Simulation summary

1. manganese aluminium boride MAB phase (Cmmm), +2.4% biaxial strain in the (100) plane: hybrid DFT (HSE06) (remark: doubtful: the cells may be in different spin or electronic states, so their differences needn't come from the stated change) magnetic moment 0.4 μB/atom
2. MnBPb (P21/m), spins up-up-down-down: hybrid DFT (HSE06) magnetic moment 0.0 μB/atom
3. ScBiFe2O6 (R3), spins ferromagnetic: r2SCAN+rVV10 magnetic moment 1.0 μB/atom
4. UZr2O6 (C2/m): hybrid DFT (HSE06) magnetic moment 0.2 μB/atom